Task: estimate the DFT-HSE06 result for a C_{As} center (site 5 of 5) in orthorhombic ordered InP0.125As0.875 (space group Pmm2, no. 25) (1 in 14) (remark: doubtful: it includes the strain energy of another functional's geometry).
Answer: energy of substitution 3.9 eV

Task: estimate the DFT-r2SCAN result for a Sn_{Si} center (site 2 of 3) in hexagonal Fe6Si6Y (space group P6/mmm, no. 191) (1 in 18).
Answer: energy of substitution 1.2 eV

Task: estimate the DFT-PBEsol result for an Au_{Hg} center (site 3 of 4) in trigonal CdHg2Te3 (space group P3m1, no. 156) (1 in 12) (remark: doubtful: it includes the strain energy of another functional's geometry).
Answer: energy of substitution 1.1 eV

Q: What does MACE-MPA-0+D3(BJ) (machine-learned potential) give for a P_{O} center (site 3 of 3) in triclinic F2O3Te2 (space group P-1, no. 2) (1 in 12)?
A: The energy of substitution is 4.8 eV.